r2SCAN+rVV10 predicts that the reaction O-[C4H12NSi]* + HfCpCl3 → O-Hf(C5H5)Cl2* + [C4H12NSi]Cl (HfCpCl3 = trichloro(cyclopentadienyl)hafnium) at a full inhibitor layer of bis(dimethylamino)dimethylsilane (bound by SiMe2(NMe2)2 + H* → SiC4H12N* + C2H7N; 2.1 per nm²) on amorphous SiO2 with 4.1 OH per nm² (1.45 nm² cell) (remark: not checked against measurements; one patch of a glass that a learned potential made; the slab has a lower form) has a transition-state energy (relative to the separated reactants) of 1.55 eV, an activation barrier (from the adsorbed state) of 2.32 eV, a reaction energy (from the separated reactants to the adsorbed products) of 0.87 eV and a reaction energy (from the separated reactants to the separated products) of 0.26 eV.